- Co6Mn5Sb in Immm: r2SCAN + spin-orbit coupling orbital magnetic moment of antimony with spins along the b axis 0.005 Bohr magnetons, antimony orbital moment m_orb for S ∥ c 0.004 Bohr magnetons
- CuMnLaGe2 in I-4m2: r2SCAN + spin-orbit coupling lanthanum orbital moment m_orb for S ∥ c -0.003 Bohr magnetons, manganese orbital moment m_orb for S ∥ c 0.009 Bohr magnetons, μ_orb of La (spins ∥ a) 0.000 Bohr magnetons, μ_orb of Mn (spins ∥ a) 0.009 Bohr magnetons
- IrCoMnNb in Pmmm: r2SCAN + spin-orbit coupling orbital magnetic moment of iridium with spins along the b axis 0.016 Bohr magnetons
- VAu6Zn in P4/mmm: r2SCAN + spin-orbit coupling vanadium orbital moment m_orb for S ∥ c 0.025 Bohr magnetons, orbital magnetic moment of vanadium with spins along [110] 0.042 Bohr magnetons
- Mn2SrGe2 in I4/mmm: r2SCAN + spin-orbit coupling manganese orbital moment m_orb for S ∥ c 0.013 Bohr magnetons, μ_orb of Mn (spins ∥ a) 0.011 Bohr magnetons
- Zn4Ag2Mn in Cmmm: r2SCAN + spin-orbit coupling manganese orbital moment m_orb for S ∥ c 0.008 Bohr magnetons, μ_orb of Mn (spins ∥ a) 0.008 Bohr magnetons
- Ni5Ir2Ga in Fmmm: r2SCAN + spin-orbit coupling iridium orbital moment m_orb for S ∥ c 0.110 Bohr magnetons, gallium orbital moment m_orb for S ∥ c 0.002 Bohr magnetons, orbital magnetic moment of iridium with spins along the b axis 0.091 Bohr magnetons, orbital magnetic moment of gallium with spins along the b axis -0.004 Bohr magnetons
- CrNi6Rh2 in C2/m: r2SCAN + spin-orbit coupling orbital magnetic moment of chromium with spins along [3 0 −1] 0.012 Bohr magnetons, orbital magnetic moment of rhodium with spins along [3 0 −1] 0.049 Bohr magnetons, orbital magnetic moment of chromium with spins along the b axis 0.005 Bohr magnetons, orbital magnetic moment of rhodium with spins along the b axis 0.048 Bohr magnetons
- τ-manganese aluminum in P4/mmm: r2SCAN + spin-orbit coupling manganese orbital moment m_orb for S ∥ c 0.016 Bohr magnetons, μ_orb of Mn (spins ∥ a) 0.012 Bohr magnetons
- AlIr2Co2Mn2Si in P-4m2: r2SCAN + spin-orbit coupling cobalt orbital moment m_orb for S ∥ c 0.016 Bohr magnetons, iridium orbital moment m_orb for S ∥ c -0.048 Bohr magnetons, orbital magnetic moment of cobalt with spins along [110] 0.017 Bohr magnetons, orbital magnetic moment of iridium with spins along [110] -0.052 Bohr magnetons
- PtFe2Ti in P4/mmm: r2SCAN + spin-orbit coupling titanium orbital moment m_orb for S ∥ c -0.036 Bohr magnetons, iron orbital moment m_orb for S ∥ c 0.061 Bohr magnetons, μ_orb of Ti (spins ∥ a) -0.023 Bohr magnetons, μ_orb of Fe (spins ∥ a) 0.070 Bohr magnetons
- Ta2V3Co in R-3m: r2SCAN + spin-orbit coupling μ_orb of Ta (spins ∥ a) -0.014 Bohr magnetons, μ_orb of Co (spins ∥ a) 0.038 Bohr magnetons
- GaMnTa in Imma: r2SCAN + spin-orbit coupling orbital magnetic moment of manganese with spins along the b axis -0.010 Bohr magnetons, manganese orbital moment m_orb for S ∥ c -0.007 Bohr magnetons
- MnAgS2 in C2/m: r2SCAN + spin-orbit coupling orbital magnetic moment of manganese with spins along the b axis -0.002 Bohr magnetons, Mn orbital moment for magnetization along [1 0 0.88] 0.004 Bohr magnetons
- ZnPtCoZr in F-43m: r2SCAN + spin-orbit coupling cobalt orbital moment m_orb for S ∥ c 0.045 Bohr magnetons
- GaRh5Fe2 in Pbam: r2SCAN + spin-orbit coupling μ_orb of Fe (spins ∥ a) 0.060 Bohr magnetons, orbital magnetic moment of iron with spins along the b axis 0.060 Bohr magnetons